With AM05, we obtain for Ba2MgF6 (P-3m1) a hole eff. mass (directional harmonic avg.) of 6.872 mₑ. With WC, we obtain for beta-GaN (remark: doubtful: it includes the strain energy of another functional's geometry) an energy relative to wurtzite of 5.27 meV per atom. With PBEsol, we obtain for Al1 N5 Sc2 Y2 (Cm) (-1.2% uniaxial deformation along [100]) a cell length a of 10.00 Å, a lattice parameter b of 4.629 Å, a cell length c of 7.135 Å, a theoretical density of 5.036 g/cc, an average nearest-neighbor distance of 2.139 Å and a minimum distance from Al to its nearest neighbors of 2.003 Å. With PET-MAD-S 1.6 (machine-learned potential), we obtain for Ge2Sb2Te5 (P-1) (P-1 order with 61% unlike pairs) a total energy with respect to the Cm-ordered phase of 10.19 meV per atom. Calculations on an atomically thin sheet of Bi1 Sb1 Se1 Te2 with rSCAN yield a theoretical minimum direct band gap of 1.224 eV. Calculations on La1 Ni2 Si3 (P6/mmm) ((0001) biaxial strain, ε = +2.4%) with PBEsol yield a volume per atom of 15.3 A^3/atom. Calculations on TaVS5 (I4mm) with r2SCAN yield a N(E) within ~0.2 eV of EF of 0.565 states/eV per atom. With LDA, we obtain for C1 Cl2 Co2 (P-3m1) a volume per atom of 12.7 A^3/atom. Calculations on In1 N2 Sc1 (R-3m) with HSEsol+SOC yield a theoretical band gap Eg of 3.00 eV. Calculations on Co1 Si1 (Fm-3m) with LDA yield a N(E) within ~0.2 eV of EF of 0.721 states/eV per atom and an average vF of 4.434 10⁵ m/s. Calculations on Bi1 Li1 O3 (R-3c) with HSE06@PBE yield a theoretical minimum direct band gap of 1.750 eV. As measured, Bi1 Li1 O3 (Pccn) has an optical gap of 1.63 eV (diffuse reflectance). With mBJ, we obtain for Ti5SiN8 (F-43m) an average electron effective mass of 0.43 mₑ. Calculations on O4 Si1 Ti1 (Cmmm) (+1.5% uniaxial deformation along [001]) with revPBE yield a theoretical minimum direct band gap of 1.122 eV. With WC, we obtain for B2 Mg1 O6 Sr2 (C2/m) (remark: doubtful) a hole eff. mass (directional harmonic avg.) of 2.442 mₑ. Calculations on Sn2FeNbO6 (P4/mmm) with r2SCAN yield a net magnetization of 0.47 μB/atom. Calculations on Be5 S4 Se1 (I-4m2) with PBEsol yield a θD from elastic constants of 633.6 K. Calculations on Mn1 Ni1 (P4/mmm) (+0.75% uniaxial deformation along [001]) with PBEsol yield a mean transverse normal strain of -0.262 %. Calculations on In2SeS (P-6m2) (-1.5% uniaxial strain along [11-20]) with PET-OMAD-S+D3(BJ) (machine-learned potential) yield a volume per atom of 25.9 A^3/atom. With rVV10, we obtain for Bi1 Ge1 S7 Sb3 (P3m1) a hole eff. mass (directional harmonic avg.) of 0.397 mₑ. Calculations on Co4 Fe1 Ni3 (P3m1) with PET-OMat-S (machine-learned potential) yield a lowest optical phonon frequency at Γ (imaginary shown as negative) of 54.15 cm^-1. With PBEsol, we obtain for In2PSb (P3m1) (remark: without LO-TO splitting) a highest-frequency Γ mode without LO–TO splitting of 295 cm^-1. Calculations on CaGa2 (P63/mmc) (-1% biaxial strain in the (0001) plane) with PBEsol yield a N(E) within ~0.2 eV of EF of 0.123 states/eV per atom, a total energy per atom referenced to zero strain of 1.788 meV per atom and a mean in-plane stress σ∥ (positive = tensile) of -1.473 GPa. With PBE, we obtain for B3 Ga1 P2 Sb2 (R3m) a theoretical density of 4.885 g/cc, an average nearest-neighbor distance of 2.111 Å, a cell length a of 3.651 Å, a cell length c of 36.02 Å and a mean B-site bond distance (CN = 4) of 2.193 Å. With PBE, we obtain for Al4 Ga1 N8 Sc3 (R-3m) an E_form of -1.26 eV/atom.